Computed values

Mg4AgAu5InHg (P2/m) | PET-MAD-S 1.6 (machine-learned potential) | arithmetic mean of the Voigt and Reuss shear moduli 20.26 GPa | modulus of elasticity (Hill average) 56.04 GPa | ω_max(Γ) of the simulation cell 257.5 1/cm | ΔE_mix vs. P2/m Mg4Ag6InHg and P2/m Mg4Au6InHg -18.29 meV atom⁻¹ | ν_VRH 0.383 | longitudinal sound velocity v_l (polycrystalline) 3.072 km/s
ZrIn2 (001) (I41/amd), thickness t = 6.8 Å | GGA-PBEsol | E_surf 1.23 J m-2
CuAlGe (F-43m) | PET-MAD-S 1.6 (machine-learned potential) | K_0 98 GPa
ordered Cd0.75Hg0.25S0.5Te0.5 (R3m) | HISS | calculated maximum gap around the Fermi energy 0.818 eV | calculated E_gap (HOMO-LUMO) 0.818 eV
rock-salt TaC (Fm-3m), Ir substituting for Ta (Ir_Ta), sublattice concentration 1/16 | PET-OMat-S (machine-learned potential) | energy of substitution 4.14 eV
Mg2Ga (10-10) (R32), thickness t = 7.7 Å | GGA-PBEsol | E_surf 0.74 J m-2
In3BiSe (001) (P21/m), thickness t = 9.6 Å | HISS+SOC | calculated band gap E_g 0.00 eV
Ag5SnP2Se8 (P1), well-separated dopants | GGA-PBEsol | calculated maximum gap around the Fermi energy 0.479 eV | calculated E_gap (HOMO-LUMO) 0.479 eV
Al2Si2O7 (P21/c), (010) surface, 14.0 Å film | PBEsol+D3(BJ) (remark: doubtful: it includes the strain energy of another functional's geometry) | E_surf 1.34 J m-2
Ga8Te3Se5 (Cm), neutral Cu interstitial, 32-atom cell, from the pure elements | r2SCAN+D3(BJ)+SOC (remark: doubtful: it includes the strain energy of another functional's geometry) | formation energy E_f 1.94 eV
SrPt2InSb (010) (P21/m), thickness t = 9.0 Å | LDA | electron work function 4.04 eV
MgMoF6 (C2/m), nanosheet, 2 layers thick | HSE06+D3 | maximum spin magnetic moment on a single atom 1.745 μ_B
NiAu2In (P4/mmm), neutral Ni monovacancy (V_Ni), 32-atom supercell | r2SCAN+rVV10 | DOS within ~0.4 eV of E_F 0.429 states/eV per atom
Ca7Sn2GeN2 (Cmmm), neutral Ca monovacancy (V_Ca) (site 2 of 4), 24-atom supercell | r2SCAN+SOC | DOS within ~0.4 eV of E_F 0.329 states/eV per atom
Mg2Cd4SeTe5 (Pmm2), Li substituting for Mg (Li_Mg) (site 2 of 2), sublattice concentration 1/4 | PET-OMat-S (machine-learned potential) | energy of substitution 0.66 eV
Li2Ba2ThS5 (010) (C2/m), thickness t = 8.4 Å | GGA-PBEsol | valence band maximum below the vacuum level 4.69 eV
Bi2SbAs5Te6 (Pm) | HSE06 | ΔE_mix vs. Pm Bi3As5Te6 and Pm Sb3As5Te6 -2.021 meV atom⁻¹
Mg2RhSi (10-10) (P63/mmc), thickness t = 10.8 Å | LDA | electron work function 3.88 eV
TaWS4 (Pmmn), neutral S monovacancy (V_S) (next to 2 Ta and 1 W), 24-site supercell, all Δμ = 0 relative to the elemental phases | rVV10 | formation energy E_f 3.15 eV
Ba2Sr6Ca (100) (C2/m), thickness t = 12.6 Å | r2SCAN+SOC (remark: doubtful: it includes the strain energy of another functional's geometry) | E_surf 0.43 J m-2
ordered Cd0.8Zn0.2Te (100) (I-4), thickness t = 15.2 Å | HSE06 | calculated band gap E_g 1.61 eV [lab value: Cd0.8Zn0.2Te (alloy, F-43m): optical gap 1.57 eV (300 K, transmission cut-on energy, optical transmission)]
In2Ga5P3Sb4 (P1), Zn substituting for Ga (Zn_Ga) (site 3 of 5), sublattice concentration 1/15 | HSE06 | energy of substitution 0.58 eV
Nb5W3 (110) (P4/mmm), thickness t = 6.8 Å | GGA-PBEsol | electron work function 4.69 eV
TaNiSi (Pnma) | MACE-MPA-0 (machine-learned potential) | average volume per atom 13.4 Å3/atom